| Formula | Method | Remark | Result |
|---|---|---|---|
| WTeS/MoSTe bilayer | r²SCAN+rVV10 with HSE06 band edges | this method failed a lab check: barrier for holes | hole barrier from MoSTe into WTeS 1.19 eV |
| WS2/ZrS2 bilayer | r²SCAN+rVV10 with HSE06 band edges | this method failed a lab check: barrier for holes | hole barrier from ZrS2 into WS2 -1.12 eV |
| MgAl2S4 on HfNCl | r²SCAN+rVV10 with HSE06 band edges | this method failed a lab check: barrier for holes | hole barrier from HfNCl into MgAl2S4 -1.55 eV |
| PtSeTe/WS2 bilayer | r²SCAN+rVV10 with HSE06 band edges | this method failed a lab check: barrier for holes | hole barrier from WS2 into PtSeTe -0.954 eV |
| W0.5Mo0.5Se2/HfS2 bilayer | r²SCAN+rVV10 with HSE06 band edges | this method failed a lab check: barrier for holes | hole barrier from HfS2 into W0.5Mo0.5Se2 -1.42 eV |
| WTe2/MoSSe bilayer | r²SCAN+rVV10 with HSE06 band edges | this method failed a lab check: barrier for holes | hole barrier from MoSSe into WTe2 -0.852 eV |
| MoSe2/MoSSe bilayer | r²SCAN+rVV10 with HSE06 band edges | this method failed a lab check: barrier for holes | hole barrier from MoSSe into MoSe2 0.0324 eV |